First-principles data

| crystal | symmetry | system | functional | frequency at 50% cumulative lattice thermal conductivity [cm^-1] | frequency at 90% cumulative lattice thermal conductivity [cm^-1] |
|---|---|---|---|---|---|
| gamma-cobalt metavanadate | No. 2 | at 600 K | r²SCAN+U | 71 | 285 |
| ordered Sn0.25Ge0.75O2 | No. 71 | at 600 K | DFT-r2SCAN | 109 | 324 |
| ErAgTe2 | No. 113 | at 300 K | r²SCAN+rVV10 | 23 | 71 |
| YAlTiO5 | No. 55 | at 600 K | DFT-r2SCAN | 91 | 378 |
| KNaGdNbO5 | P4/nmm | at 300 K | DFT-r2SCAN | 50 | 331 |
| K3Ho(PO4)2 | P21/m | at 300 K | DFT-r2SCAN | 54 | 177 |
| CsK2Sb | Fm-3m | at 300 K | r²SCAN+rVV10 | 27 | 105 |
| wolframite-type GaTaO4 | P2/c | at 600 K | DFT-r2SCAN | 76 | 319 |
| monoclinic MnSb2S4 | - | at 300 K | r²SCAN+rVV10 | 37 | 120 |
| Cu2GaAlO4 | No. 164 | at 600 K | DFT-r2SCAN | 81 | 341 |
| In2SnO5 | No. 63 | at 300 K | DFT-r2SCAN | 61 | 186 |
| YNiSb | No. 216 | at 600 K | DFT-r2SCAN | 95 | 141 |
| V2OF4 | C2/c | at 300 K | r²SCAN+U | 73 | 197 |
| double perovskite strontium yttrium ruthenate | - | at 300 K | DFT-r2SCAN | 61 | 183 |
| Ba5SrTe6 | No. 12 | at 300 K | r²SCAN+rVV10 | 46 | 79 |
| VO2 | C2/c | at 600 K | r²SCAN+U | 99 | 271 |